Computed values

* intermetallic Sr2CaAl7 (P-4m2): r2SCAN density of states within about 0.4 eV of the Fermi level 0.364 states/eV per atom
* TbAg2Si2 (I4/mmm): r2SCAN density of states within about 0.2 eV of the Fermi level 0.804 states/eV per atom, spin polarisation near the Fermi level -75.51 %, largest spin moment on one atom 5.809 μB
* ZrS2Br2, sheet: HISS electron affinity 4.3 eV
* CuMn2Se4 (I41/amd): r2SCAN density of states within about 0.4 eV of the Fermi level 0.382 states/eV per atom, spin polarisation near the Fermi level 88.31 %, largest spin moment on one atom 3.848 μB